A sheet of Sn₃S₅Se in Cm, No. 8 (2 ML) was studied in PBE+D3(BJ) (remark: doubtful), where its ionization energy equals 6.18 eV.
A (100)-oriented surface of HfWO₄ in P2₁, No. 4 (9.8-Å-thick slab) was studied in PW91, where its ionization energy equals 4.79 eV.
Within LDA, a (100)-oriented surface of monoclinic GaAlO₃ (5.9-Å-thick slab) is found to have an ionization energy of 7.60 eV.
Within PBE, a (100)-oriented surface of CuGaS₂ in Pmn2₁, No. 31 (7.5-Å-thick slab) is found to have an ionization energy of 5.34 eV.
A sheet of GeSb2Se2Te2 in R3m (1 layer) was studied in rev-vdW-DF2 (remark: doubtful), where its ionization energy equals 5.03 eV.
A sheet of ordered PtS₀.₅Se₁.₅ was studied in PBEsol (remark: doubtful), where its ionization energy equals 5.94 eV.
A (100)-oriented surface of LaBC in I4mm, No. 107 (9.9-Å-thick slab) was studied in PBEsol, where its ionization energy equals 2.20 eV.
A sheet of 3R-MoSe2 in R3m (1 layer) was studied in PBE+D2, where its ionization energy equals 5.30 eV.
A (110) film of CdSe (≈9 Å thick, Se → Te substitution at the outermost Se sites) was studied in WC, where its ionization energy equals 5.20 eV.
Within PBEsol+D3, a (001)-oriented surface of ordered Sn₀.₅Ge₀.₅O₂ in I4₁/a, No. 88 (8.2-Å-thick slab) is found to have an ionization energy of 7.72 eV.
Within LDA, a sheet of W₂MoS₅Se in Cm, No. 8 (layer count 1) (remark: doubtful) is found to have an ionization energy of 5.77 eV.
Within HSE06@PBE, the (010) surface of GeSiO4 in Cc (4.4 Å film) is found to have an ionization energy of 9.69 eV.
A (101̄0)-oriented surface of hexagonal ZnTe in P6₃mc, No. 186 (7.4-Å-thick slab) was studied in PBEsol, where its ionization energy equals 5.21 eV. Measurements on ZnTe (phase not stated) find an ionisation energy of 5.76 eV (photothreshold).
A (100)-oriented surface of Mg₅ZnO₆ in C2/m, No. 12 (19.2-Å-thick slab) was studied in LDA, where its ionization energy equals 5.29 eV.
A sheet of epsilon-GaTe (2 ML) was studied in LDA (remark: doubtful), where its ionization energy equals 4.97 eV. Experimentally, GaTe (C2/m) has an ionisation energy of 4.95 eV.
A (010)-oriented surface of SiGe₂N₄ in P2₁/m, No. 11 (4.5-Å-thick slab) was studied in PBE0@PBE, where its ionization energy equals 7.21 eV.
The (11-20) surface of In2Ga2AlSb5 in R3m (9.0 Å film) was studied in PBE, where its ionization energy equals 4.62 eV.
A sheet of Sb₂Te₃ in R3̄m, No. 166 (2 ML) was studied in revPBE+D3(BJ), where its ionization energy equals 3.81 eV.
Within LDA, the (11-20) surface of CdHg2S3 in P3m1 (6.2 Å film) is found to have an ionization energy of 5.74 eV.
Within PBEsol, the (001) surface of HfGeO4 in I41/a (10.5 Å film) is found to have an ionization energy of 7.57 eV.
Within HSE06@PBE, a (112̄0)-oriented surface of hexagonal LiO (4.7-Å-thick slab) is found to have an ionization energy of 5.83 eV.
A (101̄0)-oriented surface of 2H-SiC (10.7 Å slab, dangling bonds saturated with H) was studied in LDA, where its ionization energy equals 4.91 eV.
Within HSE06@PBE, a sheet of SnSSe in P63mc (1 layer) (remark: doubtful) is found to have an ionization energy of 6.76 eV.
Within r2SCAN, a sheet of BP is found to have an ionization energy of 5.29 eV.